Calculations on LiO3Ta (No. 63) with DFT (LDA) yield an energy per atom referenced to the R3c structure of 221.7 meV/atom.